Calculated properties

RPBE//rev-vdW-DF2 gives SiH3 adsorbed on Si-terminated MnP-type RhSi(011) (axes b < a < c) precovered with 10.1 F per nm² (1.58 nm² cell) (remark: the same calculation in rev-vdW-DF2 missed its lab check on clean surfaces; the surface itself rearranges; the layer rearranges into a lower form than its reference; the layer has a lower arrangement that the search missed; may include a further rebuilding of the surface) a formation energy ΔE_f with respect to gaseous SiH₄ and H₂ of -0.54 eV.
HISS gives interstitial Cl in amorphous In-Zn oxide (In:Zn = 1:1) (at a site where it rests at charge -1 as a chloride ion, with Cl bonded to Zn at 2.36 Å, Zn at 2.51 Å, Zn at 2.69 Å, Fermi level at the conduction band minimum, against ½Cl2) (remark: a learned potential made the glass; not checked against measurements; one site in one model) an E_form, charge state -1 of -1.13 eV.
HISS gives interstitial O in amorphous In-Ga oxide (In:Ga = 1:1) (at a site where it rests at charge 0 as a peroxide ion, with O bonded to In at 2.26 Å, In at 2.31 Å, In at 2.41 Å, and O bonded to In at 2.16 Å, In at 2.30 Å, Fermi level at the conduction band minimum, against ½O2) (remark: a learned potential made the glass; not checked against measurements, and a related check on crystals missed; a single hole may be bound too weakly; one site in one model; a lower form of another sort isn't counted) an E_form, charge state -1 of 0.16 eV.
DFT (r2SCAN) gives Cu interstitial near the SiO₂/Si₃N₄ interface (0.5 Å into the amorphous SiO2 from interface 2, bonded to 2 N + 2 O at charge +2, bonded to 1 N + 1 O + 2 Si at charge -1, Fermi level at the VBM of amorphous Si3N4, against fcc Cu) (remark: one site in one model; not converged with the cell's size; not checked against measurements) an E_form(q = -1) of 5.47 eV.